{"compound": "In2Ga3AsSb4", "space_group": "R3m", "method": "MGGAC", "hole effective mass m_h* harmonically averaged over directions [m_e]": 0.187}
{"compound": "francium potassium yttrium chloride Fr2KYCl6", "space_group": "No. 225", "method": "MS1", "remark": "doubtful", "hole effective mass m_h* harmonically averaged over directions [m_e]": 2.771}
{"compound": "ordered SnPbSe0.5Te1.5", "space_group": "No. 160", "method": "HSE", "remark": "doubtful", "hole effective mass m_h* harmonically averaged over directions [m_e]": 0.080}
{"compound": "In4Al2As3P3", "space_group": "No. 156", "method": "GGA-PBEsol", "hole effective mass m_h* harmonically averaged over directions [m_e]": 0.171, "Voigt–Reuss–Hill shear modulus [GPa]": 32.23, "Young's modulus E in the Hill approximation [GPa]": 83.20, "stiffness matrix element C11 [GPa]": 112.8, "stiffness matrix element C12 [GPa]": 47.93}
{"compound": "RbLiCd3O4", "space_group": "Cm", "method": "GGA-PBEsol", "hole effective mass m_h* harmonically averaged over directions [m_e]": 0.734, "Voigt–Reuss–Hill shear modulus [GPa]": 26.31, "Young's modulus E in the Hill approximation [GPa]": 70.55, "Poisson's ratio from the Hill-averaged bulk and shear moduli": 0.341, "polycrystalline longitudinal sound velocity [km/s]": 4.275}
{"compound": "ordered In0.5Al0.5Se", "space_group": "No. 15", "method": "r²SCAN", "hole effective mass m_h* harmonically averaged over directions [m_e]": 0.477, "Voigt–Reuss–Hill shear modulus [GPa]": 11.41, "Young's modulus E in the Hill approximation [GPa]": 28.75, "Poisson's ratio from the Hill-averaged bulk and shear moduli": 0.260, "polycrystalline longitudinal sound velocity [km/s]": 2.781}
{"compound": "PtZnGe4N4", "space_group": "No. 132", "method": "GGA-PBEsol", "hole effective mass m_h* harmonically averaged over directions [m_e]": 1.529}
{"compound": "beryllium lead sulfide BePbS2", "space_group": "No. 26", "method": "GGA-PBEsol", "remark": "doubtful", "hole effective mass m_h* harmonically averaged over directions [m_e]": 0.734}